Calculated properties

Crystal	Symmetry	Case	measured	Functional	Remark	Result
UCdO4	R-3m	Ag substituting for Cd, 1 in 4	-	r2SCAN	-	net spin moment of the cell 1 μB; largest spin moment on one atom 0.427 μB
HfPd4Zn5	P4/mmm, No. 123	-	-	PBEsol	-	density of states within about 0.2 eV of the Fermi level 0.404 states/eV per atom
GaAlP2	C2/m	(100) surface, 19.3 Å film	-	HSE06	-	surface energy 0.44 J/m2
MoRu6Al5	Immm	(001) surface, 12.7 Å film	-	r2SCAN	-	surface energy 2.42 J/m2
CsMgBr3	P63/mmc	(10-10) surface, 6.5 Å film	-	HISS	doubtful: it includes the strain energy of another functional's geometry	surface energy 0.08 J/m2
Ta2Al3	-	film with its surfaces parallel to the (100) planes, approx. thickness 9 Å, Cu instead of the outermost Al	-	PBEsol	-	work function 4.19 eV
Cd9Se3Te5S	P3	far pair	-	SCAN	-	calculated widest gap near the Fermi level 0.620 eV; calculated gap between filled and empty levels 0.620 eV
laurionite-type BaHOCl	-	neutral chlorine monovacancy, 32-atom supercell	-	AM05	-	net spin moment of the cell 1 μB; largest spin moment on one atom 0.185 μB
cotunnite-type CaH2	Pnma, No. 62	-	formation enthalpy -186.3 kJ/mol (298 K)	PBEsol	-	formation energy -0.62 eV/atom
Cu6TaNbSe8	I-4m2	P substituting for Se (next to 3 Cu and 1 Ta), 1 in 16	-	SevenNet-l3i5 (machine-learned potential)	-	substitution energy 0.85 eV
η-Mn3N2	-	(110) surface, 4.0 Å slab	-	HSE06	not the ground state; doubtful: it includes the strain energy of another functional's geometry	surface energy 0.55 J/m2
YbZnPb	-	film with its surfaces parallel to the (10-10) planes, approx. thickness 8 Å, Hg instead of the outermost Zn	-	HSE12	doubtful	density of states within about 0.2 eV of the Fermi level 0.394 states/eV per atom
beta-InSe	-	atomically thin sheet, number of layers: 1	-	rev-vdW-DF2	-	ionization potential 6.18 eV
NaLiCuF6	P312	(11-20) surface, 10.1 Å film	-	PBEsol	doubtful: this method may have relaxed the cell to another structure than the given one	magnetic moment 0.12 μB/atom
LiGeBiTe3	P3m1	(11-20) surface, 6.4 Å film	-	LDA	-	electron affinity 4.39 eV
MgZnSSe	Pm, No. 6	-	-	PBEsol	-	calculated widest gap near the Fermi level 1.853 eV; calculated gap between filled and empty levels 1.853 eV
LiZrCu4	F-43m, No. 216	-	-	r2SCAN	-	lattice constant a 6.921 Å; density 7.058 g/cm³; mean distance to the nearest neighbour 2.576 Å; mean distance from Cu to its 6 nearest neighbours 2.447 Å
211 MAX phase Ta2AlC	-	tantalum-site silver, 1 out of 16	-	r2SCAN	-	lattice constant a 3.078 Å; lattice constant c 14.03 Å; mean distance from the doped site to its 3 nearest neighbours 2.555 Å; change in volume per atom 0.727 %
OsAl	-	(110) film, about 11 Å thick, with Ir for the outermost Os	-	r2SCAN	-	work function 4.99 eV
SrZnSn2	P21/m, No. 11	-	-	PET-OMat-S (machine-learned potential)	-	volume 28.1 Å³/atom
Zr2Sn	P63/mmc, No. 194	(10-10) surface, 8.7 Å slab	-	LDA	doubtful: it includes the strain energy of another functional's geometry	surface energy 1.95 J/m2
La4IrO7	C2/m, No. 12	lanthanum-site barium (8-fold site), 1 out of 12	-	HSE12s	doubtful: the k-points may have missed a band edge, or a crossing of bands	density of states within about 0.4 eV of the Fermi level 0.082 states/eV per atom
Co7Ge4	P-6m2, No. 187	-	-	PBEsol	-	density of states within about 0.4 eV of the Fermi level 1.201 states/eV per atom; spin polarisation near the Fermi level -26.36 %; largest spin moment on one atom 1.006 μB
Pb5S3SeTe	Imm2, No. 44	(100) surface, 8.5 Å slab	-	HISS+SOC	-	calculated band gap 0.82 eV
Al2O3	P21/c, No. 14	(010) surface, 12.0 Å slab	-	PBEsol	-	ionization potential 7.29 eV
Pb2RuBiO6	P21/c, No. 14	(001) surface, 8.3 Å slab	-	r2SCAN	not the ground state	surface energy 0.44 J/m2
CuMoO4	Cmcm, No. 63	(100) surface, 8.4 Å slab	-	r2SCAN	-	mean distance to the nearest neighbour 1.810 Å; distance between the film's outermost nuclei 7.842 Å; shortest distance between two atoms 1.732 Å
CaLaCuTe3	Cmcm, No. 63	neutral copper-on-tellurium antisite defect (6-fold site), supercell size: 36 atoms, reference: pure elements	-	HSE06	doubtful: it includes the strain energy of another functional's geometry	formation energy 4.24 eV
MgGaAlSe3Te	P1	neutral Ga-on-Te antisite, 35-atom cell	-	optB88-vdW	-	net spin moment of the cell 0.999 μB; largest spin moment on one atom 0.197 μB
V2MoIr	Fm-3m, No. 225	-	-	BLYP	-	density of states within about 0.4 eV of the Fermi level 1.244 states/eV per atom
HfV6Ga6	Immm, No. 71	-	-	rev-vdW-DF2	-	density of states within about 0.4 eV of the Fermi level 0.854 states/eV per atom
Ba2Pt6SnGe	C2/m, No. 12	neutral barium monovacancy, 30-atom supercell	-	r2SCAN	-	density of states within about 0.4 eV of the Fermi level 0.296 states/eV per atom